First-principles data

(2×2)-O_fcc/Ir(111) at θ_O = 0.25, surface Ir atom (bonded to H and 9 Ir, and to Si of the adsorbate; 1.1 Å below the adsorbate-free surface's top heavy atom; one of 2 alike) beside reacted SiH3 (split into Si (on Ir and O), OH (with O from the slab, with no bond to the surface) and 2 × H (on Ir)), coverage 0.98 per nm² | RPBE ΔSCF on r²SCAN+rVV10 geometries (remark: its lab check passed, but had no case like this; other products may be lower) | binding energy of the Ir 4f7/2 photoemission line (zero at the Fermi level, calibrated using one measured line) 60.66 eV | ΔE_B(Ir 4f7/2) relative to the substrate line -0.15 eV